Computed values

Formula	Symmetry	System	Functional	Remark	Electron affinity χ [eV]
AgC4N3	Ima2	sheet, 2 layers	HSE06+D3(BJ)	-	2.2
tetragonal Li$_{2}$SrSnSe$_{4}$ (lithium strontium tin selenide)	I$\bar{4}$2m	(100) slab, 10.5 Å slab	PBEsol+D3(BJ)	-	4.0
trigonal Cd$_{5}$ZnSe$_{6}$ (cadmium zinc selenide)	P31m	(10$\bar{1}$0) slab, 19.1 Å slab	EV93	-	3.7
Ga4Se3S	Cm	sheet, 2 layers	rev-vdW-DF2	doubtful	4.4